Calculated properties

HSE06 run on ordered Sc0.5In0.25Al0.25N (space group R-3m), (0001) plane strained biaxially by -1.5% finished: calculated band gap = 2.52 eV
PBE0-1/3 run on GaGeTe (space group C2/m) finished: calculated band gap = 1.74 eV
RS-DDH run on CdZn2Te3 (space group P3m1) finished: calculated band gap = 1.68 eV
PBEsol run on CsHF2 (space group R-3m) finished: calculated band gap = 6.25 eV
MVS run on BaSbAs (space group Cmmm), under 4.5 GPa finished: calculated band gap = 0.00 eV
PBE0 run on Y2ScInN4 (space group Cmmm), -1.2% biaxial strain in the (001) plane finished: calculated band gap = 2.57 eV
r2SCAN run on SrCdZn2In (space group Imm2) finished: calculated band gap = 0.00 eV
LDA run on Pd2AuIn4 (space group C2/m) finished: calculated band gap = 0.00 eV